DFT results

anatase TiO2 co-doped with 1 Nd and 1 Ta on Ti sites per 16 formula units (lowest arrangement found, stress-free) was studied in HSE06 on r2SCAN+rVV10 geometries (remark: the same calculation in r2SCAN+rVV10 missed its lab check; the rutile cell is partly reconstructed; the rutile cell can't hold a distortion that may lower it; the frozen 4f shell biases this method; these methods wrongly put other TiO2 phases below rutile), where its total energy with respect to the rutile phase equals -90.2 meV per formula unit. α-PbO2-type TiO2 with 4 Sb for Ti and 1 Ti vacancy in 16 formula units (lowest arrangement found, stress-free) was studied in LDA (remark: the same calculation in r2SCAN+rVV10 missed its lab check; the rutile cell can't hold a distortion that may lower it; these methods wrongly put other TiO2 phases below rutile; the α-PbO2-type cell's phonons weren't tested), where its total energy with respect to the rutile phase equals 10.8 meV per formula unit. an α-PbO2-type TiO2 supercell of 16 formula units with 1 Ti replaced by Mg and another 2 by Sb (lowest arrangement found, stress-free) was studied in PBEsol (remark: the same calculation in r2SCAN+rVV10 missed its lab check; the rutile cell can't hold a distortion that may lower it; these methods wrongly put other TiO2 phases below rutile; the α-PbO2-type cell's phonons weren't tested), where its total energy with respect to the rutile phase equals -8.8 meV per formula unit. Within HSE06 on r2SCAN+rVV10 geometries, the α-PbO2-type polymorph of TiO2 with 2 Al-for-Ti and 2 Cl-for-O substitutions in 8 f.u. (lowest arrangement found, stress-free) (remark: the same calculation in r2SCAN+rVV10 missed its lab check; the α-PbO2-type cell is partly reconstructed; these methods wrongly put other TiO2 phases below rutile; the α-PbO2-type cell's phonons weren't tested) is found to have a total energy with respect to the rutile phase of -41.1 meV per formula unit.